rhombohedral Rb4Pu3ZrS8 [R-3m] by HSE06 -> theoretical Eg (one spin channel) 3.52 eV
cubic Dy4Ir7Ge6 [Im-3m] by r2SCAN -> DOS(EF) (with SOC) 0.34 per eV per atom